{"formula": "MgHgS₂", "sg": "#166", "case": "substitutional I impurity at the S site (I_S), site fraction 1/14", "xc": "DFT (PBEsol)", "substitution energy [eV]": 1.12}
{"formula": "Ta₂O₅", "sg": "#65", "case": "substitutional Bi impurity at the Ta site (Bi_Ta), with 8.33% bismuth", "xc": "HISS+SOC", "computed widest gap near the Fermi level [eV]": 4.372, "computed gap between filled and empty levels [eV]": 4.372, "expt.": "undoped Ta2O5 (phase not stated): band gap 3.85 eV (crystalline)"}
{"formula": "Nb₄CrFeB₄", "sg": "#83", "xc": "MACE-MPA-0 (machine-learned potential)", "bulk modulus [GPa]": 289}
{"formula": "Zr₄Ru", "sg": "#87", "case": "(110) surface, slab thickness = 11.0 Å", "xc": "r²SCAN+SOC", "density of states within about 0.2 eV of the Fermi level [states/eV per atom]": 0.974}
{"formula": "Hg₂Zn₃S₄Se", "sg": "#119", "xc": "HISS+SOC", "computed band gap [eV]": 2.02}
{"formula": "Nb3WC4", "sg": "R-3m", "xc": "r²SCAN+SOC", "density of states within about 0.2 eV of the Fermi level [states/eV per atom]": 0.357}
{"formula": "NiPS", "sg": "#29", "case": "(010) surface, slab thickness = 11.0 Å", "xc": "r²SCAN+rVV10", "surface energy [J/m²]": 0.53}
{"formula": "YPdZnGe2", "sg": "I-4m2", "xc": "HSE03", "density of states within about 0.4 eV of the Fermi level [states/eV per atom]": 0.189}
{"formula": "Co₂NiAl₄", "sg": "#160", "case": "(112̄0) surface, slab thickness = 4.1 Å", "xc": "DFT (r2SCAN)", "net magnetic moment [μB per atom]": 0.48}
{"formula": "Al₂CO", "sg": "#122", "xc": "DFT (LDA)", "computed widest gap near the Fermi level [eV]": 1.818, "computed gap between filled and empty levels [eV]": 1.818}
{"formula": "Ta7Nb", "sg": "I4/mmm", "case": "(100) surface, 7.0 Å film", "xc": "vdW-DF2", "remark": "doubtful", "density of states within about 0.2 eV of the Fermi level [states/eV per atom]": 1.204}
{"formula": "Pb₄Sn₂S₃Se₃", "sg": "#25", "xc": "hybrid DFT (HSE06)", "remark": "doubtful: the k-mesh, or the interpolation on it, may be too coarse", "computed widest gap near the Fermi level [eV]": 0.292, "computed gap between filled and empty levels [eV]": 0.292}
{"formula": "CaNbO3", "sg": "Pnma", "xc": "MACE-MPA-0 (machine-learned potential)", "formation energy [eV per atom]": -2.91}
{"formula": "Zr₂Co₂Cu", "sg": "#127", "case": "(100) surface, slab thickness = 13.2 Å", "xc": "DFT (PBEsol)", "surface energy [J/m²]": 2.20}
{"formula": "LiCl", "case": "(110) slab, roughly 12 Å in thickness, outermost Li sites occupied by Ag", "xc": "DFT (r2SCAN)", "ionization potential [eV]": 6.07}
{"formula": "ZrS2IBr", "sg": "P-1", "case": "sheet, 1 layer", "xc": "HSE06+D3", "ionization potential [eV]": 6.76}